Calculated properties

Crystal; Space group; Case; Method; Remark; Result
ordered WSe₁.₇₅Te₀.₂₅; Cm; -1.2% biaxial strain in the (100) plane; GFN1-xTB (tight binding); -; "hole effective mass mh* harmonically averaged over directions 1.203 m₀; E_strained − E_unstrained 3.399 meV atom⁻¹; average in-plane stress (σxx + σyy)/2 (tensile > 0) -2.438 GPa"
strontium magnesium niobate; P3̄m1; -; revPBE; doubtful; hole effective mass mh* harmonically averaged over directions 1.301 m₀
Ga5AlP6; P31m; -; SCAN; -; hole effective mass mh* harmonically averaged over directions 0.300 m₀
CdLi₂SiTe₄; I4̄; -; PW91; -; hole effective mass mh* harmonically averaged over directions 0.432 m₀
InSc₂B₂N₅; R3̄m; -; DFT (PBEsol); -; hole effective mass mh* harmonically averaged over directions 0.587 m₀
β-quartz silicon(IV) oxide; -; -1.2% biaxial strain in the (10-10) plane; GLLB-SC; doubtful: the differences between the cells may be largely numerical noise or rounding; hole effective mass mh* harmonically averaged over directions 2.738 m₀
beta-tritin tetranitride; -; -; DFT-LDA; -; hole effective mass mh* harmonically averaged over directions 3.488 m₀
TiZr₂Sn₃O₉; Amm2; -; DFT (PBE); -; hole effective mass mh* harmonically averaged over directions 0.525 m₀
SnPb₅O₆; -; 2D sheet; DFT (PBE); -; "hole effective mass mh* harmonically averaged over directions 6.615 m₀; mean in-plane stiffness (2D Young's modulus) 17.49 N/m"
Mg3Zn5O8; Imm2; +1.5% biaxial strain in the (010) plane; DFT-LDA; -; hole effective mass mh* harmonically averaged over directions 0.774 m₀
Ga₃LuO₆; Cm; -; RPBE; -; hole effective mass mh* harmonically averaged over directions 1.066 m₀
antifluorite Li2Te; Fm-3m; -; vdW-DF-C09; -; hole effective mass mh* harmonically averaged over directions 0.485 m₀
Sc₅BN₆; R32; -; DFT (r2SCAN); -; hole effective mass mh* harmonically averaged over directions 0.705 m₀
NbS₂Cl₂; C2/m; -2.4% uniaxial strain along [100], other dimensions held; PBE+D3(BJ); doubtful; hole effective mass mh* harmonically averaged over directions 2.139 m₀
defect chalcopyrite zinc selenogallate; -; +3% biaxial strain in the (001) plane; DFT (PBE); -; "hole effective mass mh* harmonically averaged over directions 0.367 m₀; E_strained − E_unstrained 6.691 meV atom⁻¹; average in-plane stress (σxx + σyy)/2 (tensile > 0) 1.438 GPa"
ordered Ga₀.₅Al₀.₅P; Pmc2₁; +2.4% uniaxial strain along [001]; DFT (PBE); -; "hole effective mass mh* harmonically averaged over directions 0.322 m₀; E_strained − E_unstrained 5.766 meV atom⁻¹; σ_uniaxial (tensile > 0) 3.704 GPa"
YB3O6; Ibam; -; DFT (PBEsol); -; hole effective mass mh* harmonically averaged over directions 2.319 m₀
HfGeO4; P-4m2; at 3 GPa; DFT-LDA; doubtful; hole effective mass mh* harmonically averaged over directions 1.492 m₀
Al₂GaAs₃; P3m1; +0.8% uniaxial strain along [1-100]; DFT (PBEsol); -; "hole effective mass mh* harmonically averaged over directions 0.183 m₀; E_strained − E_unstrained 0.466 meV atom⁻¹; σ_uniaxial (tensile > 0) 0.860 GPa"
GeBi2Sb2Te7; P-3m1; -; rev-vdW-DF2; doubtful: the gap is so narrow that the bands may be inverted; hole effective mass mh* harmonically averaged over directions 0.053 m₀
Sc₂GeSiO₇; Cm; +2.4% biaxial strain in the (010) plane, other dimensions held; DFT (PBE); doubtful; "hole effective mass mh* harmonically averaged over directions 2.515 m₀; E_strained − E_unstrained 13.81 meV atom⁻¹"
ordered MgS₀.₇₅Te₀.₂₅; Pm; +2.25% uniaxial strain along [010]; SCAN; -; hole effective mass mh* harmonically averaged over directions 0.747 m₀
ordered Hg₀.₅Zn₀.₅S; Cm; -1.5% uniaxial strain along [010]; DFT (r2SCAN); -; "hole effective mass mh* harmonically averaged over directions 0.320 m₀; E_strained − E_unstrained 0.972 meV atom⁻¹; σ_uniaxial (tensile > 0) -0.910 GPa"
AlCoO₃; R3̄; at 6 GPa; DFT (PBE); doubtful; hole effective mass mh* harmonically averaged over directions 3.978 m₀
Zn₂HgCd₅Se₈; P3m1; -2% uniaxial strain along [0001]; DFT (PBE); doubtful: the gap is so narrow that the bands may be inverted; hole effective mass mh* harmonically averaged over directions 0.124 m₀
ZnPbSSe; P3m1; -; DFT-LDA; doubtful: the gap is so narrow that the bands may be inverted; hole effective mass mh* harmonically averaged over directions 0.264 m₀
Na₃PS₂Se₂; Fmm2; -; DFT (r2SCAN); -; "hole effective mass mh* harmonically averaged over directions 0.788 m₀; Hill-averaged shear modulus GH 12.66 GPa; Young's modulus (Voigt–Reuss–Hill average) 32.32 GPa"
ScGa₅N₆; P3m1; -; DFT (r2SCAN); -; hole effective mass mh* harmonically averaged over directions 0.564 m₀
pyrochlore Zr₂Lu₂O₇; -; -; PW91; -; hole effective mass mh* harmonically averaged over directions 1.227 m₀
TiHfPb₂O₆; R3m; -; rSCAN; -; "hole effective mass mh* harmonically averaged over directions 0.644 m₀; E − E(Pmm2) 2.19 meV atom⁻¹"
Tl4V2O7; P-3m1; +1% uniaxial strain along [1-100]; DFT (PBE); -; "hole effective mass mh* harmonically averaged over directions 0.711 m₀; E_strained − E_unstrained 0.081 meV atom⁻¹; σ_uniaxial (tensile > 0) 0.142 GPa"
cubic perovskite cesium tribromogermanate; -; -; TASK; -; hole effective mass mh* harmonically averaged over directions 0.074 m₀